First-principles data

a Si vacancy near the interface of SiO2 on 4H-SiC(1-100), 1.0 Å into the 4H-SiC from interface 1, at a site bonded to 3 C + 1 O, Fermi level at the VBM of 4H-SiC, against Si | DFT-HSE06 (remark: one site in one model; the defect moves or rebonds away from this site; includes a wider rearrangement of the stack; not checked against measurements) | formation energy of the +2 charge state: 3.26 eV | formation energy of the +1 charge state: 4.15 eV | formation energy of the 0 charge state: 5.74 eV | formation energy of the -1 charge state: 8.00 eV
CH3C(CH2)NCHCHN adsorbed on the (100) facet of NiAl with Al as the terminating layer | RPBE//rev-vdW-DF2 (remark: the same calculation in rev-vdW-DF2 missed its lab check) | formation energy taking CH4(g), NH3(g) and H2(g) as reference states: 5.50 eV
missing Mo atom near the interface between an amorphous HfO2 overlayer and monolayer MoS2, 3.1 Å into the monolayer MoS2 from interface 2, at a site bonded to 6 S, Fermi level at the VBM of monolayer MoS2, against bcc Mo | HISS (remark: one site in one model; the carrier is trapped on other atoms nearby; not converged with the cell's size; a hybrid's energy for a metal is a doubtful reference; not checked against measurements) | formation energy of the +1 charge state: 6.51 eV | formation energy of the -2 charge state: 10.33 eV | formation energy of the -3 charge state: 12.51 eV
interstitial hydrogen near the HfSiO4/Si(001) heterointerface, 7.9 Å into the Si from interface 2, the lower (001) face of Si against HfSiO4, bonded to 2 Si at charge +1, bonded to 1 Si at charge -1, Fermi level at the VBM of Si, against H2 molecules | HISS (remark: one site in one model; not checked against measurements) | formation energy of the +1 charge state: 0.69 eV | formation energy of the 0 charge state: 1.79 eV | formation energy of the -1 charge state: 2.82 eV